Computed values

argutite (GeO2), Ge vacancy, charge -3, spin 1/2, about C1 symmetry, nucleus: Ge with 6 O at 1.86 to 1.92 Å, 1.92 Å from the atom with the most spin | DD-PBE0 on HSE06 geometries (remark: the isotropic part lacks core polarization) | isotropic ⁷³Ge hyperfine coupling a 10.7 MHz | axial ⁷³Ge hyperfine coupling b (A∥ = a + 2b) 0.27 MHz
amorphous Ga2O3, Ga atom (neighbours O at 1.87, 1.89, 1.89 and 2.01 Å; nearest metal Ga at 2.86 Å; 1.73 Å from the defect) at an O vacancy (charge +1; the missing O was bonded to 3 Ga; nearest metals Ga at 1.7 Å, Ga at 1.9 Å, Ga at 2.4 Å, Ga at 3.3 Å and Ga at 3.6 Å) | HSE06 on r²SCAN geometries (remark: not checked against measurements; a learned potential made the glass; this method's Ga and In couplings were 30 to 70% too small in two measured radicals; the isotropic part lacks core polarization; this form is never the stable one in HSE06) | isotropic ⁶⁹Ga hyperfine coupling 971 MHz | principal ⁶⁹Ga hyperfine value (smallest in size) 931 MHz | principal ⁶⁹Ga hyperfine value (middle in size) 935 MHz | principal ⁶⁹Ga hyperfine value (largest in size) 1049 MHz
gas-phase reaction [Zn(NCO)2]2 → 2 Zn(NCO)2 | a collision-limit estimate on ωB97M-V//PBE0-D3(BJ) (remark: not checked against measurements) | log10 of an upper bound on the high-pressure rate constant in s⁻¹ (200 °C) 6.3 | log10 of an upper bound on the high-pressure rate constant in s⁻¹ (300 °C) 8.5 | log10 of an upper bound on the high-pressure rate constant in s⁻¹ (400 °C) 10.0
first TS of the aqueous Si(OH)F2-OSiH3 + NH3 reaction (Si-O bond breaking, cluster model of SiO2), 3 further explicit waters, etchant at 1 mol/L, associative path; at this point: Si-N forms | ωB97M-V/SMD//B3LYP-D4 | Si-O Wiberg bond order (bond to the leaving group) 0.75 | intrinsic atomic orbital charge on the central Si 2.03 e | intrinsic atomic orbital charge on the leaving O -1.01 e | Si-N Wiberg bond order (forming bond) 0.12
gaseous Si(OMe)2(OEt), name: ethoxodimethoxosilicon | r²SCAN-D4//ωB97X-D3(BJ) (remark: not checked against measurements) | vertical ionization energy 7.52 eV | adiabatic ionization energy 6.11 eV | vertical electron affinity 0.37 eV | adiabatic electron affinity 1.24 eV | anion vertical detachment energy 2.09 eV
a-InGaZnO (In:Ga:Zn = 3:2:1), In atom (neighbours O at 2.08, 2.10, 2.17, 2.18 and 2.29 Å; nearest metal In at 3.20 Å; 2.25 Å from the defect) at an O vacancy (charge +1; the missing O was bonded to 3 In and 1 Ga; nearest metals Ga at 1.8 Å, In at 2.3 Å, In at 2.6 Å, In at 2.7 Å and In at 3.7 Å) | HSE06 on r²SCAN geometries (remark: not checked against measurements; a learned potential made the glass; this method's Ga and In couplings were 30 to 70% too small in two measured radicals; the isotropic part lacks core polarization; this form is never the stable one in HSE06) | isotropic ¹¹⁵In hyperfine coupling 583 MHz | principal ¹¹⁵In hyperfine value (smallest in size) 562 MHz | principal ¹¹⁵In hyperfine value (middle in size) 564 MHz | principal ¹¹⁵In hyperfine value (largest in size) 623 MHz
gaseous RuH, name: ruthenium monohydride | r²SCAN-D4//ωB97X-D3(BJ) (remark: not checked against measurements; a ground state's spin is unsure) | adiabatic ionization energy 8.33 eV
dissociation of adsorbed NO into adsorbed N and O on Co(0001) | harmonic transition-state theory on RPBE//rev-vdW-DF2 | log10 of the forward rate constant in s⁻¹ (200 °C) 0.2 | log10 of the forward rate constant in s⁻¹ (300 °C) 2.4 | log10 of the forward rate constant in s⁻¹ (400 °C) 3.9 | log10 of the backward rate constant in s⁻¹ (300 °C, per site at unit coverages) -7.9